DFT results

When Li4SrN2 in I4_1/amd, #141 is calculated with revPBE, the theoretical bandgap is 1.05 eV.

We ran Tersoff (force field) on Ge5Si in P3m1, #156 (-2% biaxial strain parallel to (0001)) (remark: without LO-TO splitting) and found that its highest-frequency Γ mode without LO–TO splitting is 445 cm-1.

When NbVO4 in Cmmm, #65 is calculated with PBE, the electronic DOS in a window of about ±0.2 eV centered on the Fermi energy is 0.557 states/eV per atom, the spin polarization P close to the Fermi level is 84.48 % and the highest spin magnetic moment among all atomic sites is 1.597 Bohr magnetons.

When Mg3Cd3S5Se in P3m1, #156 (cell parameters taken from Mg3Zn3S5Se) is calculated with revPBE, the harmonic mean of the directional hole effective masses is 0.479 mₑ.

We ran HSE06 on a two-dimensional crystal of MoSSe (uniaxially strained by +3.6% along a shortest lattice vector) (remark: doubtful) and found that its E_vac − E_VBM is 5.67 eV.

When Sr2BiNbO6 in Pmm2, #25 is calculated with MACE-MPA-0 (machine-learned potential) (remark: without LO-TO splitting), the highest-frequency Γ mode without LO–TO splitting is 701 cm-1.

We ran PET-OMat-S+D3(BJ) (machine-learned potential) on trigonal Te in P3121 (-0.8% biaxial strain in the (0001) plane) and found that its min. optical phonon freq. at Γ (imag. as negative) is 80.43 cm-1.

When ordered Ta0.25Nb0.75S2 in P-6m2, #187 is calculated with r2SCAN+D3(BJ), the mean atomic volume is 19.5 Å3/atom.